diamond-cubic Ge, Ta substitutional, relaxed off-site Ta, interstitial–vacancy-like configuration, defect charge +1 by DFT-r2SCAN -> interatomic distance between Ta and the 5th through 6th closest of the germanium atoms adjacent to it or to its unrelaxed position 2.67 Å, Ta–Ge bond-stretching force constant (5th to 6th closest Ge atoms among the neighbours of Ta and of its original site) 5.0 eV/Å², interatomic distance between Ta and the 7th through 8th closest of the germanium atoms adjacent to it or to its unrelaxed position 3.06 Å, Ta–Ge bond-stretching force constant (7th to 8th closest Ge atoms among the neighbours of Ta and of its original site) 1.4 eV/Å², interatomic distance between Ta and the 9th nearest of the germanium atoms neighboring it or its starting position 3.09 Å, longitudinal spring constant between tantalum and its 9th nearest germanium atom among the neighbors of its relaxed and initial positions 1.2 eV/Å²